We ran DFT (PBEsol) on a neutral In vacancy in Rh2NiInC [P4/mmm] (30-atom cell) and found that its N(E) within ~0.4 eV of EF is 0.488 states/eV per atom.
We ran DFT (r2SCAN) on orthorhombic CuPt4La2Si3 [C222] and found that its N(E) within ~0.4 eV of EF is 0.479 states/eV per atom.
We ran BEEF-vdW on the point defect Sn_Zr in rhombohedral ZrHf4C4N [R3m] (1 in 4) and found that its N(E) within ~0.4 eV of EF is 0.164 states/eV per atom.
When orthorhombic Ti2CaO4 [Cmcm] is calculated with r2SCAN+D3(BJ)-ATM+SOC, the N(E) within ~0.4 eV of EF is 0.416 states/eV per atom.
When cubic InZnFe6N2 [Fm-3m] is calculated with AM05, the N(E) within ~0.4 eV of EF is 1.022 states/eV per atom, the spin polarisation in the vicinity of the Fermi level is -20.06 % and the largest local magnetic moment (spin contribution) is 1.570 Bohr magnetons.
When cubic IrFeV6 [Pm-3] is calculated with r2SCAN-L, the N(E) within ~0.4 eV of EF is 0.792 states/eV per atom.
When SnInO4 [I-4m2] is calculated with r2SCAN+D3(BJ), the N(E) within ~0.4 eV of EF is 1.000 states/eV per atom.
We ran LAK on the point defect Cd_Sn in A15 SnTa3 (25% Cd) and found that its N(E) within ~0.4 eV of EF is 1.019 states/eV per atom.